Computed values

GeSb2Se4, sheet
functional: MS2
remark: doubtful: it includes the strain energy of another functional's geometry
formation energy: -0.18 eV/atom

TiSiGe2 (P-4m2)
functional: PET-MAD-S 1.6 (machine-learned potential)
formation energy: 0.34 eV/atom

HfZrMo2N4 (P-6m2), 2 + 2 superlattice
functional: PET-MAD-S 1.6 (machine-learned potential)
formation energy: -1.05 eV/atom

Pb₃CdTe₂Se₂ (Cm), superlattice with a 1 + 1 repeat
functional: DFT-r2SCAN
formation energy: -0.56 eV/atom

Ba2AsPBr2 (P1), 3 + 3 superlattice
functional: DFT (LDA)
remark: doubtful: it includes the strain energy of another functional's geometry
formation energy: -1.09 eV/atom

PtTeSe (P3m1)
functional: DFT (LDA)
remark: doubtful: it includes the strain energy of another functional's geometry
formation energy: -0.42 eV/atom

Ti₂NbVCr₂N₆ (P3m1), superlattice with a 1 + 1 repeat
functional: DFT (LDA)
formation energy: -1.37 eV/atom

Cd₄S₂TeSe (P4̄m2), superlattice with a 2 + 2 repeat
functional: DFT-PBEsol
formation energy: -0.52 eV/atom

Ta₂Ti₂Si₃Ge (Pmm2), superlattice with a 2 + 2 repeat
functional: MS2
remark: doubtful: it includes the strain energy of another functional's geometry
formation energy: -0.31 eV/atom

MgZnO2 (P4/mmm)
functional: DFT-PBE
remark: doubtful: it includes the strain energy of another functional's geometry
formation energy: -1.96 eV/atom

HgZnSeS (R3m), superlattice with a 2 + 2 repeat
functional: DFT-PBE
formation energy: -0.42 eV/atom

ordered NiGe₀.₅Si₀.₅ (Pmn2₁)
functional: PET-OMat-S (machine-learned potential)
formation energy: -0.38 eV/atom

SnPbSi₄Ge₆ (Pmm2), superlattice with a 1 + 1 repeat
functional: DFT-PBEsol
formation energy: 0.09 eV/atom

LiBiS₂ (P4/mmm)
functional: MACE-MPA-0 (machine-learned potential)
formation energy: -0.68 eV/atom

PdNiSeTe (P3m1)
functional: PBE+D2
remark: doubtful: it includes the strain energy of another functional's geometry
formation energy: -0.19 eV/atom

W₂TiRuIr₄ (Pmm2), superlattice with a 1 + 1 repeat
functional: DFT-PBEsol
formation energy: -0.41 eV/atom

NbWSeSTe2 (P3m1), 2 + 2 superlattice
functional: DFT (LDA)
formation energy: -0.55 eV/atom

NiPtAg2Cu4 (P4/mmm), 1 + 1 superlattice
functional: DFT-PBE
remark: doubtful: it includes the strain energy of another functional's geometry
formation energy: 0.06 eV/atom

CeCu₂SiGe (I4mm)
functional: DFT-r2SCAN
remark: doubtful: it includes the strain energy of another functional's geometry
formation energy: -0.57 eV/atom

CdMg3Se4 (Cm)
functional: DFT-PBEsol
formation energy: -1.05 eV/atom

Na₂Bi₂S₃Se (Imm2)
functional: PET-OMAD-S (machine-learned potential)
formation energy: -0.73 eV/atom

InS, sheet
functional: DFT-r2SCAN
remark: doubtful: it includes the strain energy of another functional's geometry
formation energy: -0.70 eV/atom

MnNi₆Co (Amm2)
functional: DFT (LDA)
remark: doubtful: it includes the strain energy of another functional's geometry
formation energy: 0.03 eV/atom

InScGaAlO₆ (R3), superlattice with a 2 + 2 repeat
functional: DFT-r2SCAN
remark: doubtful: it includes the strain energy of another functional's geometry
formation energy: -2.73 eV/atom

TiGaAl2As4 (P-4m2)
functional: DFT-PBE
formation energy: -0.35 eV/atom

SnGeSTe (Pmc2₁)
functional: rev-vdW-DF2
formation energy: -0.26 eV/atom

cubic lanthanum aluminum oxide
functional: MACE-MPA-0 (machine-learned potential)
formation energy: -3.46 eV/atom
expt.: La2Al2O6 (R-3c): formation enthalpy -3588 kJ/mol (298 K)

Mg₃AsP (P4̄2m), superlattice with a 2 + 2 repeat
functional: DFT-PBEsol
formation energy: -0.45 eV/atom

ordered W₀.₅Mo₀.₅S₂ (P6̄m2)
functional: DFT (LDA)
formation energy: -1.06 eV/atom

PdPtNi₂Ge₄ (Pm), superlattice with a 1 + 1 repeat
functional: DFT-r2SCAN
remark: doubtful: it includes the strain energy of another functional's geometry
formation energy: -0.36 eV/atom

HfTiSiGe (Pm)
functional: revTPSS
remark: doubtful: it includes the strain energy of another functional's geometry
formation energy: -0.85 eV/atom

Ti₂AlBi (Pmma)
functional: PET-OMat-S (machine-learned potential)
formation energy: -0.07 eV/atom